Task: estimate the r²SCAN-D4/SMD//B3LYP-D4 result for the aqueous cleavage of the Si-O bond of Si(OSiH3)(OH)2-OSiH3 (a cluster model of SiO2) by HF with HCl (3 further explicit waters, etchant at 1 mol/L, its parts already together, associative path) (remark: this method missed its lab check; the change with temperature is unreliable).
Answer: log10 of the reaction rate per bond in 1/s from the Eyring equation at 80 °C with the preassociated etchant complex at 1 M 2.7

Task: estimate the HSE06 (partly with r²SCAN force constants) + T-matrix and Boltzmann transport result for C-site Ti (TiC) in 3C-carborundum (charge +2, Ti relaxed off the site, like an interstitial beside a vacancy, no free-carrier scattering, 1e20 defects/cm³) (remark: the same calculation in r2SCAN missed its lab check on dopants that give free carriers; the defect's scattering is probably a little low; may not be converged in the phonon mesh; from a small supercell, whose images affect the defect strongly).
Answer: κL at 200 K 281 W/m-K, κL at 400 K 154 W/m-K and κL at 600 K 112 W/m-K

Task: estimate the rev-vdW-DF2 result for the reaction AlH3* → AlH2* + H* on Al/Rh-terminated RhAl(110).
Answer: Al-H bond length in the transition state (breaking bond) 2.45 Å, imaginary frequency of the transition state (magnitude, rigid slab) 331 1/cm, net atomic Bader charges summed over the adsorbate in the transition state 0.72 e and E_ZPE(TS) − E_ZPE(IS) -0.04 eV

Q: What does r²SCAN with a full core hole give for an O atom (neighbours Zn at 1.93 Å (which has 5 O), In at 2.16 Å (6 O), In at 2.22 Å (6 O), In at 2.41 Å (6 O)) in a-InGaZnO (In:Ga:Zn = 5:1:6) (defect-free, quenched sample 4, 1 eV broadening, energy scale calibrated to ZnO's measured peak) (remark: such values missed their lab check; a learned potential made the glass)?
A: The E_onset (O K-edge, σ = 0.25 Mb) is 531.60 eV, the spectral centroid Ec of the oxygen K-edge absorption in the range 528 to 548 eV is 538.28 eV, the 1st peak energy in O K-XANES (of 2 peaks) is 533.6 eV and the O K-edge absorption peak energy (2nd of 2 peaks) is 538.4 eV.

Q: What does scalar-relativistic PBE0 give for an isolated pair of neutral Rh and Cs atoms (lowest electronic state found, relative to the separate atoms) (remark: not checked against measurements)?
A: The pair interaction energy at an interatomic distance of 0.35 Å is 9118.3 eV, the pair interaction energy at an interatomic distance of 0.4 Å is 6317.0 eV, the pair interaction energy at an interatomic distance of 0.45 Å is 4570.4 eV, the pair interaction energy at an interatomic distance of 0.5 Å is 3390.5 eV, the pair interaction energy at an interatomic distance of 0.6 Å is 1921.1 eV and the pair interaction energy at an interatomic distance of 0.7 Å is 1112.3 eV.

Q: What does DFT (r2SCAN) give for an unsupported 1.73-nm-thick nanosheet with (111) faces, made of nickel monoaluminide (Pm-3m) (21 atomic layers, both faces Al-terminated)?
A: The DOS at EF is 0.418 states/(eV atom).

Task: estimate the DFT (r2SCAN) result for Hf-site Ru (RuHf) in hafnium(III) nitride (Fm-3m) (rich limits set by the pure elements or spontaneous vacancies, ignoring other compounds) (remark: not checked against measurements).
Answer: E_sol(Ru), Hf-rich, μ_Ru = E_bulk(Ru) 3.61 eV and E_sol(Ru), N-rich, μ_Ru = E_bulk(Ru) 2.73 eV

Q: What does ωB97M-V//r²SCAN+rVV10 give for the ligand transfer O* + TiF4 → O-TiF3* + F*, which hands F to a top Hf atom (originally bonded to 6 O) on bare m-HfO2(-111) surface (1.31 nm² cell) (remark: not checked against measurements; a higher saddle may lie on the way; the barrier may be largely the molecule's release from another site)?
A: The Ea from the adsorbed state is 0.33 eV, the apparent activation barrier relative to the separated reactants is -2.74 eV, the activation barrier in the reverse direction is 0.10 eV and the Ea,overall (largest rise from any state to a later one) is 0.33 eV.